{"formula": "AgAuAs2Te2", "sg": "Cc, No. 9", "xc": "r2SCAN+rVV10", "crystal density [g/cm3]": 7.68, "cohesive energy E_c [eV/atom]": 3.03}